## surface reaction TaI₅(a) → TaI₄(a) + I(a) on the Al termination of Al₃Ta(110) in the presence of 17.2 preadsorbed Al atoms per nm², 1.4 nm² cell
RPBE//rev-vdW-DF2 results
remark: the surface itself rearranges
Ea from the adsorbed reactant: 0.12 eV

## reaction HI* → H* + I* on Ru(0001) precovered with 1.3 hfac per nm², 1.59 nm² cell, hfac: hexafluoroacetylacetonate
rev-vdW-DF2 results
remark: this method missed its lab check on clean surfaces' barriers; the saddle is mainly another motion than the bond's breaking
Ea from the adsorbed reactant: 0.07 eV
activation barrier for the back reaction starting from separately adsorbed products: 2.25 eV

## *SiH₃CH₃ decomposition to *CH₃ + *SiH₃ over the Si-terminated (101̄2) facet of NbSi₂ already covered by 5.2 I adatoms per nm², 1.53 nm² cell
rev-vdW-DF2 results
remark: this method missed its lab check on clean surfaces' barriers; the surface itself rearranges; an adsorbed state may be short-lived; the layer rearranges into a higher form than its reference, and a lower one may exist; a lower path, on which other bonds change too, may exist
Ea from the adsorbed reactant: 1.86 eV

## reaction Ir(C2H4)2(Cp)* → Ir(cyclo[CCHCHCHCH])(C2H4)2* + H* on Ir(211) precovered with 7.7 O per nm², 1.82 nm² cell
optB88-vdW//rev-vdW-DF2 results
remark: the same calculation in rev-vdW-DF2 missed its lab check on clean surfaces' barriers
Ea from the adsorbed reactant: 0.89 eV